{"compound": "zinc-blende MgSe", "space_group": "F-43m", "system": "O on Se's site", "method": "r2SCAN+rVV10 with HSE06 band edges", "full width at half maximum of the emission band at 300 K for electron capture at charge +1 [eV]": 0.40}
{"compound": "chalcopyrite magnesium germanium diarsenide", "system": "germanium-on-magnesium antisite", "method": "HSE06", "PL FWHM (300 K, hole capture, initial charge +1) [eV]": 0.28}
{"compound": "ordered Ba0.25Sr0.75O", "space_group": "Cmmm, #65", "system": "interstitial oxygen", "method": "r2SCAN with HSE06 band edges", "remark": "further charges may be stable", "PL FWHM (300 K, hole capture, initial charge -2) [eV]": 0.64}
{"compound": "Ta3N5", "space_group": "Cmcm", "system": "N vacancy, site 8f at 0 0.05 0.12", "method": "r2SCAN with HSE06 band edges", "remark": "further charges may be stable", "PL FWHM (300 K, hole capture, initial charge +1) [eV]": 0.43}
{"compound": "bulk Janus 2H-molybdenum sulfoselenide", "system": "fluorine on the sulfur site", "method": "r2SCAN+rVV10 with HSE06 band edges", "full width at half maximum of the emission band at 300 K for electron capture at charge +1 [eV]": 0.27}
{"compound": "BiAc2Rb3S6", "space_group": "C2/m, #12", "system": "bismuth vacancy", "method": "r2SCAN+rVV10 with HSE06 band edges", "full width at half maximum of the emission band at 300 K for electron capture at charge +1 [eV]": 0.64}
{"compound": "perovskite KMgF3", "space_group": "Pm-3m", "system": "K on Mg's site", "method": "r2SCAN with HSE06 band edges", "remark": "further charges may be stable", "full width at half maximum of the emission band at 300 K for electron capture at charge 0 [eV]": 1.08}
{"compound": "matlockite-type SrClF", "space_group": "P4/nmm", "system": "interstitial Sr", "method": "r2SCAN with HSE06 band edges", "remark": "further charges may be stable", "PL FWHM (300 K, hole capture, initial charge +1) [eV]": 0.55}
{"compound": "Mg2CdSeS2", "space_group": "Cmc21", "system": "S vacancy", "method": "r2SCAN+rVV10 with HSE06 band edges", "remark": "further charges may be stable", "PL FWHM (300 K, hole capture, initial charge +1) [eV]": 0.59}
{"compound": "cesium tetrafluoroantimonate", "space_group": "Pbam, #55", "system": "fluorine vacancy, at (x, y, z) = (0.11, 0.72, 0), Wyckoff 4g", "method": "r2SCAN with HSE06 band edges", "PL FWHM (300 K, hole capture, initial charge 0) [eV]": 0.91}
{"compound": "SnBa3P3", "space_group": "P21/c, #14", "system": "nitrogen on the phosphorus site, crystallographic site 4e, x/a = 0.34, y/b = 0.03, z/c = 0.08", "method": "r2SCAN+rVV10 with HSE06 band edges", "remark": "further charges may be stable", "PL FWHM (300 K, hole capture, initial charge -2) [eV]": 0.35}
{"compound": "wolframite-type GaTaO4", "space_group": "P2/c", "system": "W on Ta's site", "method": "HSE06", "PL FWHM (300 K, hole capture, initial charge 0) [eV]": 0.71}
{"compound": "Ba3P6O6N8", "space_group": "P-3", "system": "interstitial N", "method": "r2SCAN with HSE06 band edges", "remark": "further charges may be stable", "full width at half maximum of the emission band at 300 K for electron capture at charge -2 [eV]": 0.71}
{"compound": "zincblende Ge0.5Si0.5", "system": "iron on the germanium site", "method": "r2SCAN with HSE06 band edges", "remark": "further charges may be stable", "full width at half maximum of the emission band at 300 K for electron capture at charge 0 [eV]": 0.25}
{"compound": "anatase titanium(IV) oxide", "system": "molybdenum on the titanium site", "method": "HSE06", "remark": "further charges may be stable", "PL FWHM (300 K, hole capture, initial charge +1) [eV]": 0.69}
{"compound": "rutile germanium(IV) oxide", "space_group": "P42/mnm, #136", "system": "manganese on the germanium site", "method": "HSE06", "PL FWHM (300 K, hole capture, initial charge -1) [eV]": 0.73}
{"compound": "CaMgSi2O6", "space_group": "C2/c", "system": "Mg vacancy", "method": "r2SCAN with HSE06 band edges", "full width at half maximum of the emission band at 300 K for electron capture at charge -1 [eV]": 0.82}
{"compound": "lithium niobite", "space_group": "R3m, #160", "system": "oxygen vacancy, Wyckoff position 3a (0, 0, 0.59)", "method": "r2SCAN with HSE06 band edges", "PL FWHM (300 K, hole capture, initial charge -1) [eV]": 0.32}
{"compound": "Ti4Lu2O11", "space_group": "C2/c, #15", "system": "interstitial oxygen", "method": "r2SCAN with HSE06 band edges", "remark": "further charges may be stable", "full width at half maximum of the emission band at 300 K for electron capture at charge +1 [eV]": 0.70}
{"compound": "BaMo4O16P2", "space_group": "I-42m, #121", "system": "tantalum on the molybdenum site", "method": "r2SCAN with HSE06 band edges", "PL FWHM (300 K, hole capture, initial charge -1) [eV]": 0.69}
{"compound": "Lu5GaS9", "space_group": "P-1", "system": "Mg on Lu's site, site 2i at 0.25 0.49 0.01", "method": "r2SCAN with HSE06 band edges", "remark": "further charges may be stable", "full width at half maximum of the emission band at 300 K for electron capture at charge 0 [eV]": 0.42}
{"compound": "Ca5Si2O11C", "space_group": "P21/c, #14", "system": "lanthanum on the calcium site, crystallographic site 4e, x/a = 0.04, y/b = 0.06, z/c = 0.26", "method": "r2SCAN with HSE06 band edges", "PL FWHM (300 K, hole capture, initial charge -1) [eV]": 1.01}
{"compound": "magnesium germanium diphosphide", "space_group": "I-42d, #122", "system": "phosphorus vacancy", "method": "r2SCAN with HSE06 band edges", "remark": "further charges may be stable", "PL FWHM (300 K, hole capture, initial charge -1) [eV]": 0.27}
{"compound": "IrP2", "space_group": "P21/c", "system": "O on P's site, site 4e at 0.34 0.62 0.13", "method": "r2SCAN with HSE06 band edges", "remark": "further charges may be stable", "PL FWHM (300 K, hole capture, initial charge 0) [eV]": 0.21}